HSE06 run on Si7AsH7 (Pm) finished: calculated band-gap energy = 2.6 eV
r2SCAN+rVV10 run on PrRhSn (P6̄2m) finished: crystal density = 9.01 g/cc, signed distance to the hull of all other phases (positive above) = -68 meV atom⁻¹, electronic DOS g(E_F) = 0.77 per eV per atom
r²SCAN run on PbPdF4 (I4/mcm) finished: net magnetic moment μ = 0.0 Bohr magnetons per atom
r2SCAN+rVV10 run on ordered BaMg₁.₅Cd₀.₅ (R3̄m) finished: crystal density = 3.93 g/cc, signed distance to the hull of all other phases (positive above) = 31 meV atom⁻¹, cohesive energy E_c = 2.02 eV/atom, electronic DOS g(E_F) = 1.19 per eV per atom
r²SCAN run on Sc₂TcAg (P4/mmm) finished: crystal density = 6.69 g/cc, signed distance to the hull of all other phases (positive above) = -16 meV atom⁻¹, cohesive energy E_c = 4.60 eV/atom, electronic DOS g(E_F) = 0.60 per eV per atom
r²SCAN run on Cs₄Ta₃SbF₂₄ (R3̄) finished: calculated direct gap E_g^dir = 7.00 eV
r²SCAN run on BaRhSi (Pnma) finished: average C_abs/V of a small sphere in water (λ = 400–700 nm) = 19.7 μm² per μm³
HSE06 run on AcZn₃N₃ (P6₃/m) finished: calculated direct gap E_g^dir = 1.49 eV, crystal density = 7.14 g/cc, signed distance to the hull of all other phases (positive above) = 5 meV atom⁻¹
the Bethe-Salpeter equation (on r2SCAN's bands, from G0W0's gap) run on MgTi₂O₂(PO₄)₂ (P2₁/c), gap: G0W0 finished: calculated E_opt (lowest bright exciton, QP gap from G0W0) = 4.97 eV
r2SCAN+rVV10 run on BaPdH4 (Immm) finished: net magnetic moment μ = 0.0 Bohr magnetons per atom
AMSET, without screening, in r2SCAN with spin-orbit coupling run on ordered GeSb₀.₅P₁.₅ (Pnma), temperature: 300, carriers: holes, doping: 19 finished: p-type Seebeck coefficient S (10¹⁹ cm⁻³, 300 K, AMSET) = 357 uV/K
r²SCAN run on Ce₂RuN₄ (I4/mmm) finished: formation enthalpy = -1.0 eV/atom